DFT results

According to r²SCAN, MgVH₄ (P4/mmm, no. 123) has a total magnetic moment per atom of 0.00 μ_B/atom.